Simulation summary

With ωB97X-D3(BJ), we obtain for gaseous As(NMe2)2 (name: bis(dimethylamido)arsenic) a distance from central As to ligand N of 1.834 Å and a ∠N–As–N of 96 degrees.